Simulation summary

TiN (100), bare, Co(CO)3(NO) adsorbed on a full inhibitor layer of butanethiol (bound by BuSH → C4H9S* + ½ H2; 5.6 per nm²), 1.78 nm² cell
functional: rev-vdW-DF2//r²SCAN+rVV10
remark: not checked against measurements; its electronic state is in doubt; the reference layer relaxed to a lower form
non-dissociative adsorption energy (negative if bound): -0.23 eV